ωB97X-D3(BJ) predicts that the saddle point for the gas-phase TaI$_{5}$ + H$_{2}$O$_{2}$ → Ta(OOH)I$_{4}$ + HI protonolysis reaction (singlet reaction channel) has a Ta-I distance (breaking bond) of 3.01 Å, a Ta-I Mayer bond order (breaking bond) of 0.57, a H-O distance (breaking bond) of 1.42 Å, a H-O Mayer bond order (breaking bond) of 0.24, a Ta-O distance (forming bond) of 2.09 Å and a Ta-O Mayer bond order (forming bond) of 1.02.
ωB97X-D3(BJ) predicts that the gas-phase ligand-exchange reaction TaHI$_{4}$ + SiH$_{4}$ → TaH$_{2}$I$_{3}$ + SiH$_{3}$I has a Ta-I distance (reacting bond in the first reactant) of 2.59 Å, a Ta-I Mayer bond order (reacting bond in the first reactant) of 1.26, a Hirshfeld charge on the Ta in the first reactant of 0.34 e, a Si-H distance (reacting bond in the second reactant) of 1.48 Å, a Si-H Mayer bond order (reacting bond in the second reactant) of 0.96 and a Hirshfeld charge on the Si in the second reactant of 0.29 e.